Simulation summary

crystal; space group; method; energy relative to the CsCl-type phase [meV atom⁻¹]
CsCl; P6₃/mmc; PET-OMAD-S (machine-learned potential); 26.61